Formula	Space group	Case	Method	Remark	Result
TiCo2Al2	R3m	-	MS0	-	electronic DOS in a window of about ±0.4 eV centered on the Fermi energy 0.695 states/eV per atom; spin polarization ratio near the Fermi energy -21.54 %; maximum spin magnetic moment on a single atom 1.472 μB
Be2SbN3	Cmc21, #36	-	PBEsol	-	modulus of rigidity (Hill average) 118.1 GPa; Hill-averaged Young's modulus 288.1 GPa; Poisson's ratio (Voigt–Reuss–Hill average) 0.220; longitudinal sound speed in the polycrystalline material 7.939 km/s; polycrystalline shear wave velocity 4.756 km/s; Debye characteristic temperature from elastic data 736.1 K
MgNb2Rh3	P4/mmm, #123	(110) slab, 6.2 Å thin film	r²SCAN	-	surface energy σ 2.11 J/m2
MoN (molybdenum mononitride)	P63/mmc, #194	substitutional La on the Mo site (site 1 of 2), on 1 of 16 sublattice sites	r²SCAN	-	electronic DOS in a window of about ±0.4 eV centered on the Fermi energy 0.381 states/eV per atom
MgAg2Sn	P4/mmm, #123	-	vdW-DF	-	electronic DOS in a window of about ±0.4 eV centered on the Fermi energy 0.301 states/eV per atom
Cu2SnP2	P-3m1, #164	-	r²SCAN	-	cell length a 3.824 angstrom; lattice parameter c 6.611 angstrom; crystallographic density Dx 6.103 g/cm^3; mean NN distance 2.395 angstrom; smallest interatomic separation 2.300 angstrom
La3Ag2Zn	P4/mmm	-	HSE06	-	electronic DOS in a window of about ±0.2 eV centered on the Fermi energy 0.604 states/eV per atom
Y3PdAuAgIn3	P3, #143	neutral interstitial N atom, 27 atoms/cell	HISS	-	electronic DOS in a window of about ±0.4 eV centered on the Fermi energy 0.317 states/eV per atom
Ag3AuS2	Ibam, #72	-	HSE12+SOC	-	calculated lowest direct band-gap energy E_dir 2.524 eV
Pd3Ge4	R-3m, #166	substitutional Zn on the Pd site (next to 7 Ge and 1 Pd), on 1 of 12 sublattice sites	r²SCAN	-	cell length a 3.959 angstrom; lattice parameter c 27.04 angstrom; average distance from the dopant site to its 8 nearest neighbors 2.643 angstrom; atomic volume change ΔΩ/Ω0 0.454 %
LuAgSn	-	(10-10) film, about 8 Å thick, with Au for the outermost Ag	BEEF-vdW	-	electronic DOS in a window of about ±0.2 eV centered on the Fermi energy 0.653 states/eV per atom
CoPd4Al5	P4/mmm, #123	(101) slab, 11.6 Å thin film	HSE12s	doubtful	vacuum work function 4.39 eV
SrIrIn2	-	film, in (001) orientation,, around 8 angstroms thick, outermost indium swapped out for gallium	LDA	-	calculated electronic band gap 0.00 eV
BaAu2SiSe4	I222, #23	-	PBEsol	without LO-TO splitting	top zone-centre optical mode 403 cm⁻¹
Hf2CN4	P-3m1	-	PBEsol	-	wavenumber of the lowest-lying optical phonon at the Brillouin zone centre (negative if imaginary) 113.7 cm⁻¹
Cs2NaWF6	Fm-3m	-	PBEsol	doubtful: the average over energy may be far from the value at the Fermi level itself, and can even change the other way	electronic DOS in a window of about ±0.4 eV centered on the Fermi energy 0.835 states/eV per atom